Computed values

We ran r2SCAN+rVV10 with HSE06 band edges on the β-SiB3(100)/cubic potassium chloride (100) heterojunction and found that its E_v(SiB3) - E_v(KCl) is 3.32 eV and its E_c(SiB3) - E_c(KCl) is -1.08 eV.